Computed values

1. Ge4N8SiSn (space group C2/m), +2.4% biaxial strain in the (010) plane: DFT (PBE) hole mass (harmonic mean over directions) 0.779 m_e, energy relative to the unstrained cell 16.56 meV/atom, mean in-plane stress, positive in tension 10.59 GPa
2. LaLiO6Sn2 (space group Pmm2): DFT (LDA) (remark: doubtful) hole mass (harmonic mean over directions) 1.758 m_e
3. GeSi7 (space group Pmm2), +1.5% shear strain between [100] and [010]: DFT (r2SCAN) hole mass (harmonic mean over directions) 0.205 m_e, energy relative to the unstrained cell 0.748 meV/atom, shear stress 0.782 GPa
4. tetragonal O2Zr: DFT (r2SCAN) (remark: doubtful) hole mass (harmonic mean over directions) 1.504 m_e
5. AlN5Sc4 (space group C2/m), +1.5% biaxial strain in the (010) plane: DFT (PBE) (remark: doubtful: the gap is so narrow that the bands may be inverted) hole mass (harmonic mean over directions) 0.403 m_e
6. WMoS4 (space group R3m): DFT (r2SCAN) hole mass (harmonic mean over directions) 0.630 m_e
7. AlB3N4 (space group Imm2), at 1.5 GPa: PBE+D3(BJ) (remark: doubtful) hole mass (harmonic mean over directions) 1.114 m_e
8. MgCdZn2S4 (space group Amm2): DFT (PBEsol) hole mass (harmonic mean over directions) 0.409 m_e, shear modulus (Hill average) 24.03 GPa, Young's modulus (Hill average) 64.54 GPa, Poisson's ratio (Hill average) 0.343, longitudinal speed of sound in a polycrystal 5.109 km/s
9. O6SSn3 (space group Cmcm), at 2 GPa: DFT (LDA) (remark: doubtful) hole mass (harmonic mean over directions) 4.463 m_e
10. Ruddlesden-Popper Ba3S7Zr2 (space group I4/mmm), -2.4% biaxial strain in the (001) plane, other dimensions held: r2SCAN+D3(BJ)-ATM hole mass (harmonic mean over directions) 0.823 m_e, energy relative to the unstrained cell 17.49 meV/atom, mean in-plane stress, positive in tension -4.682 GPa
11. I2Mn, ultrathin sheet, +1% uniaxial strain along a shortest lattice vector: DFT (PBE) hole mass (harmonic mean over directions) 0.599 m_e, largest spin moment on one atom 4.208 μB
12. Al3InMg2O8 (space group Cm): DFT (PBEsol) hole mass (harmonic mean over directions) 3.735 m_e
13. MgCdZn2O4 (space group P3m1), +2.25% uniaxial strain along [11-20]: DFT (PBE) hole mass (harmonic mean over directions) 0.546 m_e
14. YAlN2 (space group P3m1): PW91 hole mass (harmonic mean over directions) 1.921 m_e
15. AlB3N2P2 (space group P-6m2): vdW-DF-cx hole mass (harmonic mean over directions) 0.215 m_e
16. As3Ga4P (space group Cm): DFT (PBE) hole mass (harmonic mean over directions) 0.077 m_e